First-principles data

gaseous ZrCl4(CO), name: carbonyltetrachlorozirconium | ωB97M-V without VV10//ωB97X-D3(BJ) | permanent dipole moment (PDM) 2.33 D
an isolated pair of neutral Nb and Mo atoms, lowest electronic state found, positive if the Mo end is positive | scalar-relativistic r²SCAN | dipole at 0.3 Å internuclear separation 0.40 D | dipole at 0.35 Å internuclear separation 0.55 D | dipole at 0.4 Å internuclear separation -1.27 D | dipole at 0.45 Å internuclear separation -0.19 D | dipole at 0.5 Å internuclear separation -0.09 D | dipole at 0.6 Å internuclear separation -0.79 D
gaseous HfCl2(OiPr), name: dichloro(isopropoxo)hafnium | ωB97M-V without VV10//ωB97X-D3(BJ) | permanent dipole moment (PDM) 3.48 D
gaseous MoCp2Cl2 | ωB97X-D3(BJ) | electric dipole magnitude 7.45 D
S + Ar system (two neutral atoms in free space), lowest electronic state found, positive when Ar carries the partial positive charge | scalar-relativistic r²SCAN | dipole at 1 Å internuclear separation 1.91 D | dipole at 1.1 Å internuclear separation 2.14 D | dipole at 1.2 Å internuclear separation 2.38 D | dipole at 1.3 Å internuclear separation 2.62 D | dipole at 1.4 Å internuclear separation 2.84 D | dipole at 1.5 Å internuclear separation 3.01 D
gaseous Hnacnac, name: N,N'-dimethyl-2,4-pentanediimine (enamine) | ωB97M-V without VV10//ωB97X-D3(BJ) | permanent dipole moment (PDM) 1.17 D | static isotropic electronic polarizability α_iso 17.1 Å3
gaseous IrH(Me-amd)Cl(CO), Me-amd: N,N'-dimethylacetamidinate | ωB97X-D3(BJ) | electric dipole magnitude 6.94 D
S + Au system (two neutral atoms in free space), lowest electronic state found, positive when Au carries the partial positive charge | scalar-relativistic r²SCAN | dipole at 1.3 Å internuclear separation 1.43 D | dipole at 1.4 Å internuclear separation 1.63 D | dipole at 1.5 Å internuclear separation 1.80 D | dipole at 1.6 Å internuclear separation 1.95 D | dipole at 1.8 Å internuclear separation 2.20 D | dipole at 2 Å internuclear separation 2.36 D